Computed values

At the GFN1-xTB (tight binding) level, B8 N7 P1 (Cm, no. 8) (uniaxial strain ε = +0.8% along [100]) shows a calculated energy gap of 3.6 eV.
At the AM05 level, Au1 S2 Tl1 (P6₃/mmc, no. 194) shows a DOS within ~0.2 eV of EF of 0.681 states/eV per atom.
According to rev-vdW-DF2, Ga2 Se1 Te2 (R3̄m, no. 166) has a DOS within ~0.2 eV of EF of 0.487 states/eV per atom.
At the r2SCAN level, NaLaZr2O6 (P4/mmm) (on the lattice of NaLaTi2O6) shows a CBM effective mass of 0.54 m_e.
According to HSEsol, Au6 Cd1 Se6 Zr1 (R3, no. 146) (at a pressure of 6 GPa) has a calculated energy gap of 0.5 eV.
According to PBEsol, B2 PdIn has a volume per atom of 17 Å3/atom.
At the PBE+U level, Mn2FeV2O8 (Cmce) shows a highest spin magnetic moment among all atomic sites of 4.570 μB.
According to LDA+U, Bi1 Ge2 S5 V1 (P3m1, no. 156) has a highest spin magnetic moment among all atomic sites of 2.051 μB.
At the PBE+rVV10L level, S3 Se1 Sn1 Zr1 (P3m1, no. 156) (at the lattice parameters of VSnS₃Se) shows a calculated energy gap of 0.0 eV.
According to PBE, Al2AsSb (R3m) (+2% biaxial strain in the (11-20) plane) has a cell length a of 4.284 Å, a c lattice constant of 21.17 Å, a ρ of 3.770 g/cm^3, a mean distance to the closest neighbouring atom of 2.565 Å, a shortest As nearest-neighbour distance of 2.521 Å and a longest As–neighbour distance in the first coordination sphere of 2.601 Å.
At the rev-vdW-DF2 level, WMoSe2Te2 (Pm) (+2% uniaxial strain along [100]) shows a volume per atom of 24 Å3/atom.
According to r2SCAN, Co7 Mo3 Ti3 (R3m, no. 160) has a volume per atom of 12 Å3/atom.
According to PBE, Ir2 O8 Ru1 Ti1 (Pmmm, no. 47) (biaxial ε∥ = +1%, (001) plane) has a volume per atom of 11 Å3/atom.
According to PET-OMat-S (machine-learned potential), Ge1 Pd1 Pt1 Si1 (P2₁/m, no. 11) has a bulk modulus B of 139 GPa.
At the PBE+U level, Na10EuPb12 (I-43m) shows a cell length a of 11.59 Å.
According to PET-OMAD-S (machine-learned potential), As2 In5 P3 (Cm, no. 8) (uniaxial [010] strain of +2.4%, laterally clamped) has a strain energy of 4.886 meV per atom and a uniaxial tensile stress (negative in compression) of 2.380 GPa.